Computed values

At the DFT-r2SCAN level, ZrNb<sub>2</sub>Mn<sub>3</sub> (P4/mmm, #123) shows a Zr magnetic moment of -0.66 μB and a Nb magnetic moment of -1.02 μB.
According to r2SCAN+rVV10, Na<sub>3</sub>La<sub>2</sub>PuS<sub>6</sub> (C2/m, #12) has a Pu magnetic moment of 4.72 μB.
At the r2SCAN+U+rVV10 level, CsNa2TiBr6 (P1) shows a Ti magnetic moment of 0.90 μB.
At the DFT-r2SCAN level, Nb<sub>6</sub>CrGa (Pm-3, #200) shows a Nb magnetic moment of -0.17 μB and a Cr magnetic moment of 2.54 μB.